| Compound | Symmetry | Functional | Result | measured |
|---|---|---|---|---|
| Y2PtAg | Fm-3m | r2SCAN+SOC | density of states within about 0.2 eV of the Fermi level 0.617 states/eV per atom; mean Fermi velocity 5.256 10⁵ m/s | - |
| Co | No. 223 | r2SCAN+rVV10 | density of states within about 0.2 eV of the Fermi level 1.061 states/eV per atom; spin polarisation near the Fermi level -75.97 %; largest spin moment on one atom 1.988 μB | Co (phase not stated): ordered moment = 1.71 μB (for Co, spin moment, 3d plus 4s, neutron diffraction) |